Computed values

With DFT-r2SCAN, we obtain for In2Ga2P3As (Pm) (+1.5% biaxial strain in the (001) plane) a largest P–ligand distance in the first coordination shell of 2.564 Å and a strain along the (001) plane normal of -0.732 %. With DFT-r2SCAN, we obtain for CoRh3Bi4P4 (P1) (-3% biaxial strain in the (100) plane) a largest P–ligand distance in the first coordination shell of 2.345 Å and a strain along the (100) plane normal of 1.688 %. With DFT-r2SCAN, we obtain for Y5PAs4 (Immm) (+0.8% biaxial strain in the (001) plane) a largest P–ligand distance in the first coordination shell of 2.922 Å and a strain along the (001) plane normal of -0.462 %. With DFT-r2SCAN, we obtain for CrV3P4 (Pm) (+2% biaxial strain in the (001) plane) a largest P–ligand distance in the first coordination shell of 2.910 Å and a strain along the (001) plane normal of -1.324 %. Calculations on Ca2Ag7AuP4 (Pm) (-1.2% biaxial strain in the (001) plane) with DFT-r2SCAN yield a largest P–ligand distance in the first coordination shell of 2.721 Å and a strain along the (001) plane normal of 1.167 %. With DFT-HSE06, we obtain for BaSi7P10 (P1) (+1.6% biaxial strain in the (001) plane) a largest P–ligand distance in the first coordination shell of 2.323 Å and a strain along the (001) plane normal of -0.741 %. Calculations on Sb2PTe3 (Cm) (-1% uniaxial strain along [001]) with r2SCAN+D3(BJ) yield a largest P–ligand distance in the first coordination shell of 3.148 Å and a mean ε_trans of 0.373 %. With DFT-r2SCAN, we obtain for Ga5PAs4 (Imm2) (-1.5% biaxial strain in the (001) plane) a largest P–ligand distance in the first coordination shell of 2.379 Å and a strain along the (001) plane normal of 1.284 %. Calculations on In3GaP3Sb (Cm) (+3% uniaxial strain along [010]) with DFT-r2SCAN yield a largest P–ligand distance in the first coordination shell of 2.638 Å and a mean ε_trans of -0.814 %. Calculations on In5GaP4Sb2 (Pmm2) (-0.8% biaxial strain in the (010) plane) with DFT-r2SCAN yield a largest P–ligand distance in the first coordination shell of 2.575 Å and a strain along the (010) plane normal of 0.550 %. Calculations on Ga2AlP3 (Cm) (at 4 GPa) with DFT-r2SCAN yield a largest P–ligand distance in the first coordination shell of 2.343 Å and a volumetric strain of -4.038 %. Calculations on CaTiP2O8 (C2/m) (+3.6% biaxial strain in the (100) plane) with DFT-r2SCAN yield a largest P–ligand distance in the first coordination shell of 1.561 Å and a strain along the (100) plane normal of -1.925 %. With DFT-r2SCAN, we obtain for Sc4PAsBi2 (P2/m) (-2% biaxial strain in the (010) plane) a largest P–ligand distance in the first coordination shell of 2.713 Å and a strain along the (010) plane normal of 1.472 %. With DFT-r2SCAN, we obtain for Y8P4TeSe3 (Imm2) (at 0.5 GPa) a largest P–ligand distance in the first coordination shell of 2.794 Å and a volumetric strain of -0.593 %. Calculations on C20H20F6O4PS12 (P-1) (at 1.5 GPa) with r2SCAN+D3(BJ) yield a largest P–ligand distance in the first coordination shell of 1.624 Å and a volumetric strain of -7.999 %. Calculations on Ba2InP2 (Cmc21) (+1.5% biaxial strain in the (001) plane) with DFT-r2SCAN yield a largest P–ligand distance in the first coordination shell of 2.685 Å and a strain along the (001) plane normal of -1.378 %. Calculations on Sr6AsP2At3 (C2/m) (+1% uniaxial strain along [100]) with DFT-r2SCAN yield a largest P–ligand distance in the first coordination shell of 3.065 Å and a mean ε_trans of -0.248 %. With DFT-r2SCAN, we obtain for GaAl4BP6 (Cm) (+2% uniaxial strain along [010]) a largest P–ligand distance in the first coordination shell of 2.428 Å and a mean ε_trans of -0.417 %. Calculations on In5AlP3Sb3 (Amm2) (+2.4% uniaxial strain along [010]) with DFT-r2SCAN yield a largest P–ligand distance in the first coordination shell of 2.965 Å and a mean ε_trans of -0.506 %. With DFT-HSE06, we obtain for AlGa4NP4 (P1) (-1.6% biaxial strain in the (001) plane) a largest P–ligand distance in the first coordination shell of 2.365 Å and a strain along the (001) plane normal of 1.192 %. Calculations on In3Ga4P6As (Cm) (-0.75% biaxial strain in the (100) plane) with DFT-r2SCAN yield a largest P–ligand distance in the first coordination shell of 2.544 Å and a strain along the (100) plane normal of 0.481 %. With DFT-HSE06, we obtain for InGa4AlP6 (Pmm2) (+3% uniaxial strain along [001]) a largest P–ligand distance in the first coordination shell of 2.530 Å and a mean ε_trans of -0.892 %. Calculations on InGa2AlP2N2 (P2) (-2% uniaxial strain along [010]) with DFT-r2SCAN yield a largest P–ligand distance in the first coordination shell of 2.426 Å and a mean ε_trans of 0.681 %. With DFT-HSE06, we obtain for wurtzite-derived Mg2PN3 (-1.2% uniaxial strain along [010]) a largest P–ligand distance in the first coordination shell of 1.687 Å and a mean ε_trans of 0.402 %.